Simulation summary

Task: estimate the PBEsol result for SrNi (P63/mmc).
Answer: volume 24 Å³/atom